CdTe in F4̄3m, 1/2[11̄0](111) slip, shuffle set, 2% biaxial compressive strain in the slip plane by r2SCAN (remark: not checked against measurements) -> γus (normal and lateral relaxation) 371 mJ/m², u_max/u_slip on the γ-line, relaxed both normal to the plane and sideways 0.5
the reaction RhCl(CO)2* → Rh(CO)2* + Cl* on Rh(111) precovered with 6.0 Cl per nm², 1.01 nm² cell by harmonic transition-state theory on rev-vdW-DF2 (remark: this method missed its lab check on clean surfaces' barriers; an adsorbed state may be short-lived; no saddle, and the path may rise further; may be too fast, as any rise to the separated fragments isn't counted) -> 200 °C forward rate constant, log10(k/s⁻¹) -10.1, 300 °C forward rate constant, log10(k/s⁻¹) -6.1, 400 °C forward rate constant, log10(k/s⁻¹) -3.3